monoclinic SiSe₂ (P2₁/c, monoclinic) by TASK -> calculated max. energy gap near E_F 3.481 eV, calculated energy separation between the highest filled and lowest empty states 3.481 eV [expt.: SiSe2 (phase not stated): band gap 2.4 eV]
tetragonal Ta₄Co₅ (I4/mmm, tetragonal), (100) facet, 4.0-Å-thick slab by MVS -> net magnetic moment μ 0.9 μB/atom